WC gives trigonal ordered Ga0.5Al1.5NAs (P3m1) an electronic DOS in a window of about ±0.4 eV centered on the Fermi energy of 0.113 states/eV per atom.
r²SCAN predicts that a neutral Rh antisite on the Pd site in cubic intermetallic RhPdCuAl (F-43m) (cell size N_atoms = 32) has an electronic DOS in a window of about ±0.4 eV centered on the Fermi energy of 0.455 states/eV per atom.
BEEF-vdW gives Li-site Au in rhombohedral Li2BaMg2Si2 (lithium barium magnesium silicide) (R-3m) (1 out of 14) an electronic DOS in a window of about ±0.4 eV centered on the Fermi energy of 0.175 states/eV per atom.
r²SCAN+SOC gives a neutral Si antisite on the Mo site (15-fold site) in monoclinic Mo9NiSi6 (molybdenum nickel silicide) (C2) (cell size N_atoms = 32) an electronic DOS in a window of about ±0.4 eV centered on the Fermi energy of 0.576 states/eV per atom.
r²SCAN predicts that tetragonal Mn11FePt4Pd2Ni2 (I4mm) (remark: doubtful: it relaxed to a cell whose proportions differ from the given one's by over 8%) has an electronic DOS in a window of about ±0.4 eV centered on the Fermi energy of 0.414 states/eV per atom, a spin polarization around the Fermi energy of -29.55 % and a max. atomic spin moment m_s of 4.183 μ_B.
PBEsol predicts that Nb-site Ta in cubic Ti3NbN4 (titanium niobium nitride) (Pm-3m) (1 out of 4) has an electronic DOS in a window of about ±0.4 eV centered on the Fermi energy of 0.432 states/eV per atom.
PBEsol gives triclinic intermetallic Ti2Ta4Nb (P-1) an electronic DOS in a window of about ±0.4 eV centered on the Fermi energy of 1.434 states/eV per atom.
PBEsol gives a neutral Co antisite on the Nb site (next to 12 Co, 3 Nb and 1 Ta) in trigonal ordered Ta0.25Nb0.75Co2 (P3m1) (cell size N_atoms = 36) an electronic DOS in a window of about ±0.4 eV centered on the Fermi energy of 1.402 states/eV per atom, a spin polarization around the Fermi energy of -11.63 %, a net spin magnetic moment per cell of 12.53 μ_B and a max. atomic spin moment m_s of 1.075 μ_B.